First-principles data

clean (-111)-oriented monoclinic ZrO2 surface, surface Zr atom (bonded to 6 O, and to O of the adsorbate; 1.4 Å below the adsorbate-free surface's top heavy atom; one of 3 alike) beside intact adsorbed W(CO)6, adsorption density 0.75 nm⁻² / PBEsol ΔSCF on r2SCAN+rVV10 geometries (remark: its lab check passed, but had no case like this; its calibration, in a metal, may not carry over; less sure, as electrons probably drifted into a level that the hole pulls down; less sure for a transition metal in a compound) / Zr 3d5/2 BE (vs. E_vac of the adsorbate-free surface, one-point calibration to experiment) 186.43 eV